Formula, Space group, Case, Functional, Remark, Result
RuRh7, Fm-3m, "neutral point defect O_{i}, 32-atom cell, Rh-rich", r2SCAN, -, formation energy E_f 0.9 eV
Ca5MgGa2, Fmmm, -, r2SCAN, -, lattice constant a 11.52 Å; unit-cell parameter b 11.52 Å; unit-cell edge length c 15.29 Å
Co2B2O5, P-1, "point defect In_{Co} (site 2 of 2), 1 in 8", PBEsol, -, net spin magnetic moment per cell 20 μB; largest atomic spin magnetic moment 2.468 μB
Fe2Pt5Ni3, P4/mmm, -, PBEsol, -, "near-Fermi-level density of states (DOS, window half-width ≈ 0.4 eV) 1.252 states/eV per atom; spin polarization around the Fermi energy -28.07 %; largest atomic spin magnetic moment 2.907 μB"
In4Ga3P6As, Imm2, "neutral In vacancy (site 2 of 4), 28-atom cell", LDA, doubtful, net spin magnetic moment per cell 0.448 μB; largest atomic spin magnetic moment 0.111 μB
delta-AuSn, P63/mmc, -, WC, -, "near-Fermi-level density of states (DOS, window half-width ≈ 0.4 eV) 0.338 states/eV per atom"
TaW6, I4/mmm, "(100) slab, 7.9 Å film", r2SCAN, -, surface formation energy 4.3 J/m²
GaAlAs2, P3m1, "neutral Al vacancy (site 2 of 3), 36-atom cell", LAK, doubtful, calculated maximum bandgap in the neighbourhood of the Fermi energy 1.155 eV